formula	system	theory	remark	result
chd adsorbed on Ir(111) precovered with 1.9 hfac per nm²	1.61 nm² cell, chd: 1,3-cyclohexadiene, hfac: hexafluoroacetylacetonate	rev-vdW-DF2	-	Bader charge on the adsorbate (net) 0.10 e; work function shift upon adsorption -0.49 eV; harmonic ν_max of the adsorbate 3055 cm^-1
Rh(100) with adsorbed CCCHCHCHCC	-	rev-vdW-DF2	-	Bader charge on the adsorbate (net) -0.91 e; change in work function due to adsorption of one adsorbate per 1.16 nm² -0.55 eV; harmonic ν_max of the adsorbate 3051 cm^-1
freestanding WSe2 monolayer with adsorbed AsH3	associative (non-dissociative) adsorption at 0.66 nm⁻²	r²SCAN+rVV10	-	Bader charge on the adsorbate (net, positive for electron loss) 0.00 e; E_vac(after adsorption) − E_vac(before adsorption) -0.04 eV
SiH3Cl adsorbate on the Ni/Si-terminated NiSi(111) surface carrying 1.9 C2H5C5H4 per nm²	slab area 1.54 × 10⁻¹⁴ cm² per cell	rev-vdW-DF2	an adsorbed state may be short-lived	Bader charge on the adsorbate (net) -0.20 e; work function shift upon adsorption 0.23 eV; harmonic ν_max of the adsorbate 2106 cm^-1